Computed values

L21 MnNi2Sb, (110) slab, 4.2-Å-thick slab
functional: PBEsol
E_surf: 1.24 J/m²

Zn6S3SeTe2 (Pmm2, orthorhombic), neutral Li interstitial defect (Li_{i}), relative to the pure elements, supercell of 24 atoms
functional: PBE
remark: doubtful: it includes the strain energy of another functional's geometry
ΔEf: 0.73 eV

SnSi3SSe7 (P1, triclinic)
functional: r²SCAN
density ρ: 3.959 g/cm3
average nearest-neighbor distance ⟨dNN⟩: 2.270 Å
lattice constant a: 5.946 Å
b-axis lattice constant: 6.269 Å
c: 10.52 Å
average distance from Sn to its 4 nearest neighbors: 2.522 Å

WAlN2 (P3m1), (11-20) surface, 4.5 Å film
functional: rSCAN
remark: doubtful: it includes the strain energy of another functional's geometry
E_surf: 1.67 J/m²

GeC2O6 (C222, orthorhombic)
functional: PBE
electron effective mass: 0.74 m0

cadmium sulfide, film, in (11-20) orientation,, ca. 8 Å thick, outermost sulfur exchanged for tellurium
functional: PBE
electron affinity: 3.84 eV

indium gallium arsenide InGa2As3 (Imm2, orthorhombic), (100) slab, 8.1-Å-thick slab
functional: RPBE
theoretical Eg: 1.07 eV

nickel monoaluminide (R-3m, rhombohedral), biaxial ε∥ = +1.6% in (0001) ∥ {111}_cubic
functional: r²SCAN
density of states within about 0.4 eV of the Fermi energy: 0.455 states/eV per atom

sphalerite (zinc sulfide), (110) slab, 3.8-Å-thick slab
functional: PET-MAD-S 1.6 (machine-learned potential)
E_surf: 0.45 J/m²

RuIrO4 (P-421m), (100) surface, 6.7 Å film
functional: r²SCAN
workfunction: 5.92 eV

titanium disilicide (Immm, orthorhombic), (010) slab, 15.4-Å-thick slab
functional: r²SCAN
density of states at the Fermi level: 0.517 states/eV per atom

titanium tin selenide TiSnSe4 (P3m1, trigonal)
functional: HSEsol
theoretical largest energy gap near the Fermi level: 0.672 eV
theoretical gap between the highest occupied and lowest unoccupied levels: 0.672 eV

bismuth selenide (Pnma, orthorhombic), (100) slab, 17.5-Å-thick slab
functional: HSE06
electron affinity: 4.14 eV

rutile molybdenum dioxide (P4_2/mnm, tetragonal)
functional: LDA (VWN)
density of states within about 0.2 eV of the Fermi energy: 0.328 states/eV per atom

niobium disulfide (P4_2/mnm, tetragonal), (110) slab, 8.5-Å-thick slab
functional: PBEsol
average nearest-neighbor distance ⟨dNN⟩: 2.355 Å
slab thickness between the outermost nuclei: 8.235 Å
minimum nearest-neighbour distance: 2.301 Å

potassium tetrafluoroaluminate (I-4m2, tetragonal), (100) slab, 11.0-Å-thick slab
functional: r2SCAN+rVV10
valence band maximum below the vacuum level: 9.29 eV

titanium gallium aluminum carbide Ti4GaAlC2 (P-6m2, hexagonal), neutral N interstitial defect (N_{i}), simulation box of 32 atoms
functional: PBE
density of states within about 0.4 eV of the Fermi energy: 0.438 states/eV per atom

PtPdMg2 (C2/m), (010) surface, 7.5 Å film
functional: r²SCAN
density of states within about 0.2 eV of the Fermi energy: 0.377 states/eV per atom

B4AlSb3As2 (Imm2)
functional: PET-OMAD-S (machine-learned potential)
bulk modulus K: 97 GPa

GST124 (R-3m, rhombohedral), substitutional Si on the Sb site (Si_{Sb}), 1/8 substitution
functional: AM05
remark: doubtful: it includes the strain energy of another functional's geometry
substitution energy E_sub: 0.34 eV

Ga6TeSe2S3, nanosheet
functional: HSE06@PBE
theoretical Eg: 2.57 eV

niobium molybdenum nitride NbMoN2 (Pmm2, orthorhombic), substitutional Hf on the Nb site (Hf_{Nb}), 1/8 substitution
functional: PBE
substitution energy E_sub: -1.02 eV

thorium cobalt silicide ThCo2Si2 (I4/mmm, tetragonal), (100) slab, 8.0-Å-thick slab
functional: r²SCAN
net magnetic moment μ: 0.00 Bohr magnetons per atom

Ti3Co3GeSi2 (P-6)
functional: MACE-MPA-0 (machine-learned potential)
formation energy from the elements: -0.73 eV per atom